| formula | space group | method | calculated minimum direct band gap [eV] |
|---|---|---|---|
| CaWO4 | I4_1/a, no. 88 | r2SCAN0 | 6.95 |